Simulation summary

compound; space group; system; functional; calculated band gap Eg [eV]
YAlB2O6; R-3; -; mBJ; 7.0
NiCO₅; P1; ++−− spin pattern; r²SCAN+rVV10; 1.2
PdAuCu₃; C2/c; [010], [100] shear strain component = +4.5%; DFT-LDA; 0.0
TlCu₃Se₂; C2/m; (001) in-plane biaxial strain of +3%; HSE; 1.1